DFT results

| formula | symmetry | theory | remark | κel at 300 K from the Wiedemann–Franz relation [W/mK] | K/G | longitudinal elastic wave velocity (vl) [km s⁻¹] | shear sound velocity [km s⁻¹] | average sound speed v_avg [km s⁻¹] | Debye temp. [K] | amorphous limit of the lattice thermal conductivity [W/mK] |
|---|---|---|---|---|---|---|---|---|---|---|
| RhMgLaGe2 | I-4m2, #119 | r2SCAN | metallic, and in good metals electrons carry most of the heat | 27 | 1.76 | 5.03 | 2.86 | 3.18 | 350 | 0.82 |